Computed values

[r²SCAN] Zr2TaPd (#123): volume = 19.4 Å³/atom
[r²SCAN] Zn2FeTaO6 (#11): Neel temperature = 142 K, mean field temperature = 296 K, Curie Weiss temperature = -298 K, magnon bandwidth = 34 meV, fastest magnon speed = 18 km/s, slowest magnon speed = 7.2 km/s
[r2SCAN+U+rVV10] RbK2Cu2Cl6 (C2/m): states at the Fermi level per eV per atom of its element (Cu 3d) = 1.40, states at the Fermi level per eV per atom of its element (Cl 3p) = 0.28
[r²SCAN] RhSn (P63/mmc): colour CIELAB (L*) = 81, colour CIELAB (a*) = 0.00, colour CIELAB (b*) = 8, colour CIELAB (C*) = 8